First-principles data

* an intermediate of the gas-phase ligand exchange Ta(CH3O)5 + AlCl3 → Ta(CH3O)4Cl + Al(CH3O)Cl2, singlet, with both the old and the new bonds: r2SCAN-D4//ωB97X-D3(BJ) (remark: not checked against measurements) enthalpy minus the summed enthalpies of the isolated reactants, all at 298 K -206.1 kJ/mol
* an intermediate of the gas-phase protolysis Pt(CH3)2CpCl + HCl → Pt(CH3)CpCl2 + CH4, singlet, whose only reacting bonds are the old Pt-C and the new H-C: PBE0-D3(BJ)//ωB97X-D3(BJ) (remark: not checked against measurements) enthalpy minus the summed enthalpies of the isolated reactants, all at 298 K 130.6 kJ/mol
* the product complex of the gas-phase ligand exchange MoH(O)2I + SiH4 → MoH2(O)2 + SiH3I, singlet: ωB97M-V//ωB97X-D3(BJ) (remark: not checked against measurements) enthalpy minus the summed enthalpies of the isolated reactants, all at 298 K 22.3 kJ/mol
* exit-channel complex of the gas-phase TaH₂Cl₃ + AlH₃ → TaH₃Cl₂ + AlH₂Cl ligand exchange, S = 0: ωB97M-V//ωB97X-D3(BJ) (remark: not checked against measurements) enthalpy minus the summed enthalpies of the isolated reactants, all at 298 K -165.8 kJ/mol